{"formula": "tetragonal TiNbCN", "sg": "I4̄m2, #119", "xc": "DFT-r2SCAN", "remark": "doubtful: it includes the strain energy of another functional's geometry", "energy of mixing from TiNbN2 and TiNbC2 in the P4/mmm structure [meV/atom]": -40.80}